formula & case & theory & remark & infrared intensity per cell for polarization perpendicular to the surface [km/mol] \\
\hline
hydroxylated (101) face of α-cristobalite SiO2 with 4.9 OH nm⁻² present as single silanols & band of the torsion of OH bonded to Hf (one mode per cell) at the reacting site after the step Hf-O-H* + Ti(OMe)4 → Hf-O-Ti(OMe)3* + MeOH (earlier: HfCl4 binds at O-H and loses Cl as HCl, then H2O replaces the grafted group's Cl with OH, releasing HCl (three times)), A_cell = 1.6 nm² & GGA-PBEsol & not checked against measurements; the product may have lower forms; less sure, as it couples to atoms that were held & 1.6 \\